Calculated properties

1. VRu3 [P63/mmc]: r²SCAN volume per atom 13.4 A^3/atom
2. HfCoSi [Pnma, No. 62]: r²SCAN formation enthalpy -0.81 eV/atom